Sr3PbS4 in I4/mmm by r2SCAN+rVV10 -> max(⟨me*⟩, ⟨mh*⟩) 0.29 mₑ